Computed values

DFT-PBE gives a neutral K vacancy in hexagonal CaKCO3F in No. 187 (28-atom simulation cell, with respect to the elemental phases) a formation energy E_f of 4.30 eV. DFT-PBE gives a neutral O vacancy (site 1 of 6) in orthorhombic ordered Hf0.75Zr0.25O2 in No. 38 (24-atom simulation cell, with respect to the elemental phases) a formation energy E_f of 5.90 eV. DFT-PBEsol predicts that a neutral Zr vacancy in hexagonal ordered Hf0.5Zr0.5 in No. 187 (36-atom simulation cell, Zr-rich chemical potentials) has a formation energy E_f of 2.18 eV. r2SCAN+rVV10 gives a neutral Pd-on-La antisite in tetragonal Pd2LaAs2 in No. 139 (25-atom simulation cell, with respect to the elemental phases) (remark: doubtful: it includes the strain energy of another functional's geometry) a formation energy E_f of 4.58 eV. PET-OMAD-S+D3(BJ) (machine-learned potential) gives a neutral Ga-on-Al antisite in rhombohedral AlGa2InO6 in No. 146 (40-atom simulation cell, with respect to the elemental phases) a formation energy E_f of 2.86 eV. DFT-PBEsol gives a neutral Sn vacancy in SnSi7 in P-43m (32-atom cell, Sn-rich) (remark: doubtful) a formation energy E_f of 3.23 eV. DFT-r2SCAN gives a neutral Ga vacancy in zinc-blende GaSb in No. 216 (32-atom simulation cell, Sb-rich chemical potentials) (remark: doubtful) a formation energy E_f of 1.47 eV. DFT-PBE gives a neutral O vacancy (next to 4 Sr) in Sr2Ta2O7 in Fd-3m (44-atom cell, from the pure elements) a formation energy E_f of 5.41 eV. PET-OMAD-S (machine-learned potential) predicts that a neutral Ag-on-Al antisite in cubic AgAl3 in No. 221 (32-atom simulation cell, Al-rich chemical potentials) has a formation energy E_f of -0.53 eV. MACE-MPA-0 (machine-learned potential) predicts that a neutral Ca vacancy (4-fold site) in monoclinic AuCa2N in No. 11 (32-atom simulation cell, with respect to the elemental phases) has a formation energy E_f of 3.97 eV. PET-OMat-S+D3(BJ) (machine-learned potential) gives a neutral O vacancy in wurtzite ZnO in P63mc (36-atom cell, Zn-rich) a formation energy E_f of 0.91 eV. PET-OMat-S (machine-learned potential) gives a neutral Ge vacancy in orthorhombic ordered PtGe0.25Si0.75 in No. 31 (32-atom simulation cell, with respect to the elemental phases) a formation energy E_f of 0.79 eV. DFT-PBEsol predicts that a neutral Cr self-interstitial in tetragonal Cr2ThSi2 in No. 139 (25-atom simulation cell, with respect to the elemental phases) has a formation energy E_f of 3.13 eV. DFT-PBEsol gives a neutral H interstitial defect in alpha-Hf (36-atom simulation cell, with respect to the elemental phases) a formation energy E_f of -0.47 eV. MACE-MPA-0+D3(BJ) (machine-learned potential) gives a neutral Ge self-interstitial in antifluorite Mg2Ge in No. 225 (24-atom simulation cell, Mg-rich chemical potentials) a formation energy E_f of 2.32 eV. DFT-PBEsol gives a neutral Si vacancy (site 1 of 5) in Sn6GeSi5 in P1 (24-atom cell, from the pure elements) (remark: doubtful) a formation energy E_f of 0.85 eV.